Simulation summary

The (010) face of Fe4Co in #69 (film thickness 7.9 Å) was studied in r2SCAN+rVV10, where its magnetic moment per atom equals 2.6 Bohr magnetons per atom.
The (001) face of Nb6Mo5Mn in #71 (film thickness 6.7 Å) was studied in WC, where its near-Fermi-level density of states (DOS, window half-width ≈ 0.2 eV) equals 1.326 states/eV per atom.
Within GGA-PBEsol, the (001) surface of MgLaSn in I4/mmm (8.2 Å film) is found to have a calculated energy gap of 0.0 eV.
Within r2SCAN+D3(BJ), a Zn(Cu) center in Cu2PtC6N8H6 in #164 (1-in-6 replacement) is found to have a total spin moment per cell of 1 μ_B and a maximum local spin moment of 0.133 μ_B.
Ca6IrAg5 in #65 was studied in HSE (remark: doubtful: it includes the strain energy of another functional's geometry), where its formation energy from the elements equals -0.2 eV per atom.
The (11-20) face of Pd2AuSi4 in #166 (film thickness 9.7 Å) was studied in PBEsol+DMFT, where its maximum PM-phase persistent d-shell moment equals 0.024 μ_B, its largest instantaneous d-electron local moment equals 0.786 μ_B and its quasiparticle mass enhancement equals 1.007.
Within BEEF-vdW, Ta2Co in I4/mcm is found to have a near-Fermi-level density of states (DOS, window half-width ≈ 0.4 eV) of 0.951 states/eV per atom.
Within r2SCAN+SOC, a V(Ga)^{×} center (site 2 of 4) in Ga4N3As in #31 (32 atoms per supercell, pure elements as reference) (remark: doubtful: it includes the strain energy of another functional's geometry) is found to have an E_form of 4.6 eV.